* Ni(CH2CHCH2)(CH2CHCH)(ads) → Ni(CH2CHCH2)(ads) + CH2CHCH(ads) on NiAl(100) with Al termination: rev-vdW-DF2 Ni-C distance in the transition state (breaking bond) 2.94 Å, magnitude of the transition state's imaginary frequency (rigid slab) 44 cm-1, net Bader charge on the adsorbate in the transition state -4.34 e, zero-point correction to the forward barrier -0.05 eV
* reaction NiCp2* → Ni(Cp)* + (Cp)* on Ni/Si-terminated NiSi(111) precovered with 3.9 I per nm², surface cell area 1.54 nm²: rev-vdW-DF2 (remark: the layer rearranges into a higher form than its reference, and a lower one may exist; DFT didn't follow the whole path) Ni-C distance in the transition state (breaking bond) 2.52 Å, magnitude of the transition state's imaginary frequency (rigid slab) 180 cm-1, net Bader charge on the adsorbate in the transition state -0.74 e, zero-point correction to the forward barrier -0.05 eV
* Ni(CO)2(ads) → Ni(CO)(ads) + CO(ads) on Ni2Al3(10-11) with Al termination: rev-vdW-DF2 Ni-C distance in the transition state (breaking bond) 2.67 Å, magnitude of the transition state's imaginary frequency (rigid slab) 101 cm-1, net Bader charge on the adsorbate in the transition state -2.14 e, zero-point correction to the forward barrier -0.04 eV